DFT results

Task: estimate the PW91 result for tetragonal FePt$_2$ (I4/mmm).
Answer: density of electronic states g(E) within roughly 0.2 eV on either side of the Fermi level 0.708 states/eV per atom, average Fermi velocity 5.195 10⁵ m/s, near-E$_F$ spin polarization -31.23 % and max. atomic spin moment m$_s$ 2.970 μ_B

Q: What does rev-vdW-DF2 give for a 2D sheet of SnGeS$_2$ (-0.75% in-plane uniaxial strain perpendicular to the shortest lattice vector)?
A: The transverse in-plane strain ε$_{trans}$ is 0.336 %.

Task: estimate the r2SCAN result for tetragonal Li$_2$FeCoO$_4$ (I-4m2).
Answer: density of electronic states g(E) within roughly 0.2 eV on either side of the Fermi level 0.236 states/eV per atom, near-E$_F$ spin polarization 63.52 % and max. atomic spin moment m$_s$ 3.459 μ_B

Q: What does SevenNet-0 (machine-learned potential) give for HfTe2 (P-3m1)?
A: The enthalpy of formation is -0.84 eV/atom.